PBEsol run on Cr4Mo (space group I4/m) finished: C33 = 499.7 GPa, C44 = 97.73 GPa, isotropic Poisson ratio (VRH) = 0.309, v_L (polycrystal) = 7.225 km/s, transverse sound velocity v_t of the polycrystalline aggregate = 3.795 km/s, elastic-constant Debye temperature T_D = 551.0 K
PBEsol run on BiKSeTe (space group R3m) finished: C33 = 46.26 GPa, C44 = 19.92 GPa, isotropic Poisson ratio (VRH) = 0.261, v_L (polycrystal) = 3.075 km/s, transverse sound velocity v_t of the polycrystalline aggregate = 1.750 km/s, elastic-constant Debye temperature T_D = 180.9 K
PBEsol run on Al5P2As2Sb (space group R3m) finished: C33 = 142.2 GPa, C44 = 33.62 GPa, isotropic Poisson ratio (VRH) = 0.272, Vickers hardness (empirical model) = 5.863 GPa, v_L (polycrystal) = 6.051 km/s, transverse sound velocity v_t of the polycrystalline aggregate = 3.388 km/s
PBEsol run on Mo4W2C5Si (space group P3m1) finished: C33 = 710.2 GPa, C44 = 256.5 GPa, isotropic Poisson ratio (VRH) = 0.243